Simulation summary

1. oxygen vacancy in TiN(001)/m-HfO<sub>2</sub>(010)/TiN(001) stack with oxygen content raised by 7.5 atoms per nm², in the m-HfO<sub>2</sub> dielectric, 4.6 Å from the terminating plane of the electrode at interface 1, first shell of 4 Hf, density per area 9.4×10¹³ cm⁻²: r²SCAN (remark: one site in one model; only metastable here; not checked against measurements) formation energy with the electron reservoir at the electrode Fermi level and O<sub>2</sub> molecules as the atomic reservoir 6.09 eV, energy of O uptake by the electrode from this site onto an interior N site, the N relocating towards or into the interface (negative when downhill) 5.39 eV, ΔE<sub>scav</sub> for O from this site into a N vacancy already present in the electrode (< 0 favourable) 0.91 eV, energy to move O from this site to the nearer interface (negative if favorable) 3.79 eV
2. TiN(001)/m-ZrO<sub>2</sub>(010)/TiN(001) stack with an interstitial N, 2.0 angstrom from the electrode's outer atomic plane at interface no. 1, 9.2×10¹³ per square centimetre: PBEsol (remark: one site in one model; the defect moves or rebonds away from this site; not checked against measurements) formation energy with the electron reservoir at the electrode Fermi level and N<sub>2</sub> molecules as the atomic reservoir -2.24 eV
3. F on the O site of o-Hf<sub>0.5</sub>Zr<sub>0.5</sub>O<sub>2</sub> sandwiched between TiN(111) electrodes having 5.6 more O per nm², distance to the outermost electrode plane 1.3 Å, interface 2, neighbours: 3 Ti, 1 Zr, sheet density 6.3×10¹³ cm⁻²: LAK (remark: one site in one model; not checked against measurements) formation energy with E<sub>F</sub> at the electrode Fermi level, relative to F<sub>2</sub> and O<sub>2</sub> molecules 0.99 eV